clean W(110), Si atom (bonded to 4 O, and to W of the surface) of intact adsorbed Si(OEt)4, coverage 0.88 per nm²; r2SCAN+rVV10 (remark: partly dissociated, with a bond stretched by over 18%; at best metastable, as a reacted form is lower); shortest Si–O bond 1.65 Å; longest Si–O bond 1.99 Å; distance from adsorbate Si to the bonded surface W atom 2.57 Å; z − z(top heavy atom of the adsorbate-free surface) 2.2 Å
(101)-oriented α-cristobalite SiO2 with surface concentrations of 2.4 × 10¹⁴ OSi(CH3)3/cm² and 2.4 × 10¹⁴ OH/cm², Si atom (in a molecule with no bond to the surface; bonded to 4 O) of intact adsorbed Si(OEt)4, coverage 0.61 per nm²; r2SCAN+rVV10 (remark: one of several forms of this termination); shortest Si–O bond 1.62 Å; longest Si–O bond 1.63 Å; z − z(top heavy atom of the adsorbate-free surface) 0.6 Å